First-principles data

[ωB97M-V//ωB97X-D3(BJ)] gas-phase dissociation B(NH2)(NHtBu)2⁺ → B(NHtBu)2⁺ + NH2 (remark: not checked against measurements): energy change on dissociation at 0 K = 2.20 eV
[HSE06 (partly with r2SCAN force constants) + T-matrix and Boltzmann transport] zinc telluride, N substituting for Te (N_{Te}), charge -1, defect conc. 1E20 cm-3, w/o free-carrier scattering (remark: the same calculation in r2SCAN missed its lab check on dopants that give free carriers; the defect's scattering is probably a little low): kL (T = 200 K) = 17.4 W/(m K), kL (T = 400 K) = 9.43 W/(m K), kL (T = 600 K) = 6.19 W/(m K)
[PBE0-D3(BJ)//ωB97X-D3(BJ)] reactant complex (RC) for the ligand-exchange reaction RuHCl(CO)₃ + SiH₄ → RuH₂(CO)₃ + SiH₃Cl in the gas phase, singlet state (remark: not checked against measurements): ΔH_298 with respect to the isolated reactants = -46.9 kJ/mol
[HSE06 on r2SCAN+rVV10 geometries] Al- and H-doped o-ZrO₂ (Pca2₁), Al on 3.12% of cation sites and H on 1.56% of anion sites, zero stress, single Zr₃₁AlO₆₃H SQS, homogeneous polarization switching via Pbcm, O ions crossing the cation planes (remark: not checked against measurements): polarization switching barrier = 162.8 meV per formula unit
[PBEsol on rescaled r2SCAN geometries] NbP (I41md), free-standing 1.21 nm diameter [100] nanowire, 24 atoms per repeat, as Nb12P12 (remark: functionals differ widely on its moments): max. site magnetic moment = 0.43 Bohr magnetons, minimum local magnetic moment (negative if antiparallel to the largest) = -0.15 Bohr magnetons, Σμ_i over all atoms in the 24-atom cell = 0.74 Bohr magnetons
[r2SCAN with half a core hole] amorphous Ga-Zn oxide (Ga:Zn = 1:5), O atom (neighbours Zn at 1.95 Å (which has 4 O), Zn at 1.97 Å (4 O), Zn at 2.00 Å (4 O), Zn at 2.14 Å (4 O)), defect-free, quenched sample 5, 1 eV broadening, energy scale calibrated to ZnO's measured peak (remark: not checked against measurements; a learned potential made the glass): cross section at the 1st of 4 maxima in the O K-edge NEXAFS spectrum = 0.99 Mb, oxygen K-edge photoabsorption cross section at peak 2 of 4 = 1.05 Mb, σ_abs at the 3rd of 4 O K-edge peaks = 0.73 Mb, oxygen K-edge X-ray absorption cross section at peak 4 of 4 = 0.74 Mb
[DFT-HSE06] zinc-blende CdTe (F-43m), Mg on Cd's site, with the pure elements as reservoirs (remark: not checked against measurements): ΔHf (EF = E_VBM + Eg/2) = -0.90 eV, lowest-formation-energy charge state at midgap = 0.00 e, formation energy at the VBM for charge state 0 = -0.90 eV
[TASK on r2SCAN geometries] crystalline InGaZnO₄ (R3m) at a substitutional Pb doping level of 1.4×10²¹/cm³ (Ga-site fraction 11.1%), layered Ga/Zn ordering, periodically repeated neutral impurities, r2SCAN lattice of the pure host crystal, spin-orbit coupling not included (remark: not checked against measurements): theoretical mean energy of the minority-spin Pb s level in the gap (above the valence band edge) = 2.26 eV, theoretical bottom of the minority-spin Pb s level in the gap (above the valence band edge) = 2.15 eV, theoretical top of the minority-spin Pb s level in the gap (above the valence band edge) = 2.35 eV, filling of the minority-spin Pb s level in the gap = 0.0 %, share on Pb of the minority-spin Pb s level in the gap = 35 %
[DFT-r2SCAN] amorphous phase of In-Ga-Zn-O with 2:1:3 cation stoichiometry, Ga atom (bonded to 4 O; to 5 O without the defect; 2.48 Å from the defect) at an O vacancy (charge +2; the missing O was bonded to 2 Ga and 1 Zn; nearest metals Ga at 1.4 Å, Zn at 2.2 Å, Ga at 2.5 Å, Zn at 2.7 Å and Zn at 2.8 Å) (remark: such values missed their lab check; a learned potential made the glass; includes a lasting rearrangement of the glass): C_Q (e²qQ/h) of ⁷¹Ga = 18.5 MHz, η (EFG) = 0.53
[DD-r2SCAN] alpha-quartz silica, N–Li defect pair (N_{O}–Liᵢ), net spin moment: 1 μB for charge +1, 0 μB for charge 0 (remark: such values missed their lab check): lattice relaxation energy in charge state +1, starting from the relaxed structure of charge state 0 = 1.43 eV, HR factor, q = +1, starting at the q = 0 geometry = 26, ħω_eff, charge state q = +1, along the +1/0 configuration coordinate = 48 meV, lattice relaxation energy in charge state 0, starting from the relaxed structure of charge state +1 = 1.48 eV, HR factor, q = 0, starting at the q = +1 geometry = 24, ħω_eff, charge state q = 0, along the +1/0 configuration coordinate = 53 meV
[DFT-r2SCAN] amorphous InGaZnO₄ cooled from the melt at 270 K/ps, H on metal at an O vacancy holding one H (charge -1; with two electrons trapped on metals) (remark: such values missed their lab check, which had only other elements; a learned potential made the glass; most sites may ionize in a larger cell; some sites aren't minima in HSE06; some sites include a lasting rearrangement of the glass; most sites are probably less stable than at charge +1): mean abs(C_Q) for ²H over 26 sites = 0.067 MHz, min. absolute ²H QCC (C_Q, 26 sites) = 0.038 MHz, magnitude of the ²H NQCC C_Q, highest of 26 sites = 0.100 MHz, ²H NQCC (C_Q) magnitude scatter (1σ, N = 26 sites) = 0.018 MHz, average of abs(C_Q) for hydrogen-2 over the 4 sites where it is bound to 1 Ga and 1 Zn = 0.068 MHz
[PBE0-D3(BJ)//ωB97X-D3(BJ)] the gas-phase protolysis MoI4 + H2O2 → Mo(OOH)I3 + HI (remark: the same calculation in ωB97M-V missed its lab check on transition metals' reaction enthalpies): enthalpy of reaction at 298 K = 18.3 kJ/mol
[r2SCAN-D4/SMD//B3LYP-D4] Si–N bond-breaking reaction of the SiCN model cluster Si(CH₃)(NH₂)₂-NHSiH₃ with HF and HCl in water, 1 M pre-complexed etchant, +3 explicit H2O, associative route (remark: this method missed its lab check): complexation free energy at 25 °C (reactant complex minus separated reactants) = -38.2 kJ/mol, G(TS1) − G(separated reactants) for Si–F formation at 25 °C = -21.3 kJ/mol, relative Gibbs energy of intermediate 1 (adduct, 25 °C, separated reactants = 0) = -99.4 kJ/mol, Gibbs free energy of the second intermediate (adduct) relative to the separated reactants at 25 °C = -53.2 kJ/mol, Gibbs free energy change for forming the third intermediate (adduct) from the isolated reactants at 25 °C = -80.5 kJ/mol, free energy of the product complex with respect to the isolated reactants at 25 °C = -141.8 kJ/mol
[DD-RSH-CAM] ceria (CeO2) (Fm-3m), interstitial Ti (remark: a lower state may be missing; a further charge may be stable; this method missed its lab check): maximum stable charge state = 4 e, minimum stable charge state = 0.00 e
[DD-PBE0 on HSE06 geometries] β-gallium oxide (C2/m), Cl–Zn defect pair (Cl_{O}–Zn_{Ga}), charge +1, spin 1/2, on the Ga site with 4 O at a mean 1.84 Å and the O site with 3 Ga at a mean 1.91 Å, about C1 symmetry, nucleus: Cl with 1 Zn at 2.31 Å and 2 Ga at 2.35 to 2.37 Å, part of the defect, 3.18 Å from the atom with the most spin (remark: the isotropic part lacks core polarization): ³⁵Cl isotropic hyperfine coupling constant = -0.46 MHz, axial part b of the chlorine-35 hyperfine interaction (where A∥ = a + 2b) = 1.03 MHz
[rev-vdW-DF2] dissociation of adsorbed CH₃C(O)O into adsorbed CH₂C(O)O and H on Rh(100): d(C–H) at the transition state for the bond being cleaved = 1.44 Å, TS imaginary mode frequency with a frozen slab (absolute value) = 792 cm-1, net adsorbate charge at the transition state from Bader analysis = -0.70 e, zero-point energy contribution to the forward activation barrier = -0.16 eV